DFT results

Compound; Space group; Theory; Reflectance (450 nm) [%]; Reflectance (550 nm) [%]; Reflectance (633 nm) [%]; Reflectance (650 nm) [%]
monoclinic SnAlPd6Ba2; C2/m, monoclinic; r²SCAN; 54; 52; 51; 50
tetragonal ordered TiPdCuGa0.5Al0.5; P-4m2, tetragonal; r²SCAN; 42; 41; 45; 46
monoclinic Ni2Sr3Sb4; C2/m, monoclinic; r²SCAN+rVV10; 38; 43; 45; 45
hexagonal Zn; P63/mmc, hexagonal; r²SCAN; 84; 81; 75; 74
rhombohedral AuPd8Sr3; R-3m, rhombohedral; r²SCAN; 51; 54; 57; 57
tetragonal InPt4Y2Si3; P-4m2, tetragonal; r²SCAN; 43; 42; 50; 51
tetragonal ZrMg3Sc4; P4/mmm, tetragonal; r²SCAN; 52; 54; 56; 58
hcp Dy; -; r²SCAN; 56; 55; 54; 54
PtPSe4; C2/m; r²SCAN+rVV10; 47; 41; 40; 41
orthorhombic ordered Na2ZnSn0.5Ge0.5; Amm2, orthorhombic; r²SCAN; 57; 54; 50; 49
orthorhombic In2Pd2Zr; Pmmn, orthorhombic; r²SCAN; 46; 51; 56; 58
tetragonal InSc2Ge2; P4/mbm, tetragonal; r²SCAN; 57; 55; 56; 56
Hf3Nb2Ga3; P63/mcm; r²SCAN; 49; 55; 56; 55
cubic NiV6As; Pm-3, cubic; r²SCAN; 61; 65; 67; 68
hexagonal Ti4C2PS; P-6m2, hexagonal; r²SCAN; 43; 45; 50; 49
tetragonal Ga2AgRh2; P4/mbm, tetragonal; r²SCAN; 37; 52; 61; 62
CeNi2Al5; Immm; r²SCAN; 53; 54; 54; 54
tetragonal ordered Zr0.5Ti0.5Fe; P4/mmm, tetragonal; r²SCAN; 48; 50; 50; 51
cubic RhLuPo; F-43m, cubic; r²SCAN; 40; 39; 40; 40
Er7Ni2Te2; Imm2; r²SCAN; 41; 41; 46; 47
orthorhombic ordered Sr0.5Ca0.5Zn; Pmc21, orthorhombic; r²SCAN; 60; 69; 71; 72
rhombohedral Nb3N2; R-3c, rhombohedral; r²SCAN; 50; 50; 56; 56
monoclinic LaSb2P; Pm, monoclinic; r²SCAN+rVV10; 48; 52; 57; 57
orthorhombic Sn3In2Ca3; Cmcm, orthorhombic; r²SCAN; 59; 61; 58; 58